Compound & Symmetry & System & Functional & Remark & Result \\
\hline
HfSiO$_4$ & No. 141 & barium dopant on a silicon site (BaSi), optimal growth conditions for doping, Ba at -5.95 eV and Si at -7.1 eV on a chemical-potential scale where the pure elements are 0 & r2SCAN with HSE06 band edges & not converged with the cell's size; not checked against measurements & E$_{form}$ at the VBM (q = +3) 5.44 eV; E$_{form}$ at the VBM (q = +2) 6.34 eV; E$_{form}$ at the VBM (q = +1) 7.27 eV; E$_{form}$ at the VBM (q = 0) 8.85 eV; E$_{form}$ at the VBM (q = -2) 14.80 eV; formation energy for E$_F$ in the middle of the band gap 7.55 eV \\
Si$_2$CN$_4$ & No. 41 & iridium dopant on a silicon site (IrSi), growth conditions Δμ_Ir = 0 eV and Δμ_Si = -2.98 eV, measured from the elemental solids or gases & r2SCAN with HSE06 band edges & the host itself is unstable; the chemical potentials are unsure; an unsure finite-size correction; not checked against measurements & E$_{form}$ at the VBM (q = -3) 16.10 eV; E$_{form}$ at the VBM (q = -4) 21.60 eV; E$_{form}$ at the VBM (q = -5) 28.10 eV \\
HfZrO4 & P-1 & Zn on Hf's site, an ordered alloy, in the growth that favours it most, with chemical potentials relative to the elements of -2.18 eV for Zn and -9.21 eV for Hf & r2SCAN with HSE06 band edges + a polaron self-interaction correction & not checked against measurements & E$_{form}$ at the VBM (q = -1) 4.88 eV \\
Mg$_3$CdTe$_4$ & No. 215 & scandium dopant on a cadmium site (ScCd), ordered alloy, at the chemical-potential limit that minimizes the defect formation energy, μ_Sc = -2.06 eV and μ_Cd = 0 eV referenced to the elements & r2SCAN+rVV10 with HSE06 band edges & not checked against measurements & E$_{form}$ at the VBM (q = +1) -0.61 eV; E$_{form}$ at the VBM (q = -1) 5.00 eV; formation energy for E$_F$ in the middle of the band gap 0.76 eV \\